plutonium monoselenide (R-3m, No. 166) by DFT-r2SCAN => states at Fermi level with spin-orbit coupling 0.61 per eV per atom
AlSnS2 (P3m1, No. 156) by r2SCAN+rVV10 => states at Fermi level with spin-orbit coupling 0.13 per eV per atom